Simulation summary

Ge on Al's site next to Sc on Al's site in wurtzite AlN [P63mc] (charge +1) was studied in r2SCAN (remark: such values missed their lab check, which had only other elements), where its initial-state Al 2p binding-energy shift from the perfect crystal (one atom 2.7 Å from the defect's centre) equals 0.55 eV, its initial-state Al 2p binding-energy shift from the perfect crystal (one atom 3.4 Å from the defect's centre) equals 0.56 eV, its initial-state Al 2p binding-energy shift from the perfect crystal (one atom 3.5 Å from the defect's centre, the lower in value of 2 sorts there) equals 0.37 eV, its initial-state Al 2p binding-energy shift from the perfect crystal (one atom 3.5 Å from the defect's centre, the higher in value of 2 sorts there) equals 0.57 eV, its initial-state Al 2p binding-energy shift from the perfect crystal (one atom 4.1 Å from the defect's centre, the lower in value of 2 sorts there) equals 0.32 eV and its initial-state Al 2p binding-energy shift from the perfect crystal (mean over 3 atoms 4.1 Å from the defect's centre, the higher in value of 2 sorts there) equals 0.55 eV.